LDA gives a neutral cobalt vacancy defect (VCo) (13-fold site) in Ti5Co6Cu (space group C2/m, monoclinic) (pure-element reservoirs, 24-atom supercell) (remark: doubtful: it includes the strain energy of another functional's geometry) a formation energy of 1.09 eV.